Computed values

Calculations on In8As5Sb3 (space group R3m) with r2SCAN (remark: without LO-TO splitting) yield a top zone-centre optical mode of 219 1/cm.